Sr5TaN5 in Pbcm, no. 57 / HSE06 hybrid DFT / calculated E_gap: 2.07 eV
CoAl2O4 in Fd-3m, no. 227 / Boltzmann equation in r²SCAN+U / mean phonon Γ/ω (r2SCAN+U, 300 K): 0.8 %